Calculated properties

tetragonal Pt4 Si1 (P4/nmm), (001)-oriented surface; DFT (r2SCAN); surface energy γ 1.8 J m⁻²
orthorhombic Ag1 La2 N1 (Cmcm), (150)-oriented surface; DFT (r2SCAN); surface energy γ 0.7 J m⁻²
Ho2Sn2O7 pyrochlore, (111)-oriented surface; DFT (r2SCAN); surface energy γ 1.4 J m⁻²
rhombohedral As1 Bi3 Te6 (R3m), (10-17)-oriented surface; DFT (r2SCAN); surface energy γ 0.2 J m⁻²